1. Pt5S4Se3Te3 (space group P3m1), neutral Te-on-S antisite defect (site 3 of 4), relative to the pure elements, supercell of 45 atoms: r2SCAN+D3(BJ) energy of formation -0.14 eV
2. Nb2W2S5Se3 (space group Cm), neutral vacancy on the S sublattice (site 5 of 5), relative to the pure elements, supercell of 24 atoms: hybrid DFT (HSE06) (remark: doubtful: it includes the strain energy of another functional's geometry) energy of formation 2.21 eV